4H-SiC, complex of antisite C on the Si sublattice and a F interstitial defect (C_{Si}–F_{i}), hexagonal Si site, spin moment 1 μB in charge state 0 and 0 μB in charge state -1, metastable in charge state -1 / DD-r2SCAN (remark: one charge is never the lowest (negative U); the pair isn't bound at some charges; such values missed their lab check) / emission bandwidth at 0 K for hole capture by a center of charge -1 0.57 eV